First-principles data

Na4PbO3 (space group Cc) / DFT-r2SCAN / ⟨dNN⟩ (Pb site, 3-fold coordination): 2.156 Å
Sn2Pb2SSe3 (space group Pm) / rev-vdW-DF2 / ⟨dNN⟩ (Pb site, 3-fold coordination): 2.926 Å
SnPb3Se2Te2 (space group Pm) / rVV10 / ⟨dNN⟩ (Pb site, 3-fold coordination): 3.145 Å